1. MnTiO3 [R3c]: PBE+U energy of the lowest non-altermagnetic order relative to the lowest altermagnetic order 0.8 meV per magnetic atom, largest altermagnetic band splitting 0.12 eV
2. rhombohedral mercury titanate (HgTiO$_3$) [#148]: DFT-HSE06 calculated band gap 3.0 eV
3. monoclinic Hg$_2$As$_3$I [#15]: r²SCAN+D4 E$_{form}$ -0.1 eV atom⁻¹
4. Cs3TlPb4 [Pmmn]: DFT-r2SCAN density 5.93 g/cc, signed distance to the hull of all other phases (positive above) 12 meV/atom, cohesion energy 2.24 eV atom⁻¹
5. tetragonal K$_2$AgAsSe$_4$ [#121]: r²SCAN+rVV10 E$_{form}$ -0.7 eV atom⁻¹
6. B2 YTl, element: Tl: DFT-r2SCAN binding energy E$_b$ of the least strongly bound thallium atom 1.11 eV, V(pristine) − V(with one vacancy) for the most weakly bound Tl atom 11.4 Å^3, M$_{tot}$(cell with one Tl atom removed) − M$_{tot}$(pristine cell) 2.61 μB
7. monoclinic NiAlCrO$_4$ [#4]: r²SCAN+U shear modulus of elasticity 75 GPa, modulus of elasticity in tension 199 GPa
8. orthorhombic RbSrBr$_3$ [#63]: DFT-HSE06 calculated band gap 5.7 eV
9. monoclinic Ca$_5$Ti$_2$N$_6$ [#8]: DFT-r2SCAN calculated band gap 2.3 eV
10. orthorhombic CaNi$_2$O$_4$ [#74]: r²SCAN+U (remark: the magnetic order is undecided) net spin moment 0.3 μ_B/atom
11. monoclinic nickel chromite (NiCr$_2$O$_4$) [#10]: r²SCAN+U E$_{form}$ -1.9 eV atom⁻¹; vs observed: NiCr2O4 (phase not stated): formation enthalpy -342 kcal/mol (298 K)
12. orthorhombic CeRhCu [#62]: DFT-PBEsol E$_g$ (PBEsol, f bands excluded, Hubbard-I valence) 0.0 eV